Simulation summary

With r2SCAN meta-GGA, we obtain for niobium substituting for zinc in GaInZnO4 (space group R3m) a nearest-neighbor Nb-O distance (charge state +3) of 1.86 Å, a Δr(Nb) from the lattice site, q = +3 of 0.02 Å, a nearest-neighbor Nb-O distance (charge state +2) of 1.90 Å and a Δr(Nb) from the lattice site, q = +2 of 0.11 Å.